First-principles data

CH₃C(C)CH₂/Ru(101̄5) adsorption system | rev-vdW-DF2 | d_min(C–Ru), adsorbate C to surface Ru: 2.04 Å | d_min(H–Ru), adsorbate H to surface Ru: 1.89 Å | longest C-C bond length in the adsorbate: 1.51 Å | longest C-H bond length in the adsorbate: 1.19 Å